Calculated properties

Task: estimate the r²SCAN+rVV10 result for a surface In atom (bonded to 5 O, and to O of the adsorbate; 1.4 Å below the adsorbate-free surface's top heavy atom; one of 2 alike) beside the adsorbed product of the step O-H* + Ti(OiPr)4 → O-Ti(OiPr)3* + iPrOH on hydroxylated bixbyite In2O3(111), with 3.4 bridging OH per nm² (coverage 0.56 per nm²) (remark: the product may have lower forms).
Answer: shortest In–O bond 2.12 angstrom, d_max(In–O) 2.27 angstrom and length of the In-O bond to the adsorbed species 2.30 angstrom